First-principles data

α-cristobalite SiO<sub>2</sub>(101) with 4.9 Q³ silanols/nm², C atom (in C12H31MoN4; bonded to 3 H and C; C-C 1.53 Å; one of 3 alike) of the adsorbed product of the step O-H* + Mo(NtBu)2(NMe2)2 → O-Mo(NtBu)(NHtBu)(NMe2)2*, at a coverage of 0.61/nm² by r2SCAN+rVV10 (remark: the product may have lower forms) => bond length d(C-H) 1.09 angstrom, vertical offset Δz from the highest non-H atom of the pre-adsorption surface 3.1 angstrom
bare Ru(0001) surface, C atom (in CH2O; bonded to 2 H and O, and to Ru of the surface) of the adsorbed product of the step OMe* → H2C=O* + H* (earlier: OMe is adsorbed alone), at a coverage of 0.99/nm² by r2SCAN+rVV10 (remark: the product may have lower forms) => bond length d(C-H) 1.10 angstrom, bond length d(C-O) 1.40 angstrom, adsorbate–surface C–Ru bond length 2.12 angstrom, vertical offset Δz from the highest non-H atom of the pre-adsorption surface 2.0 angstrom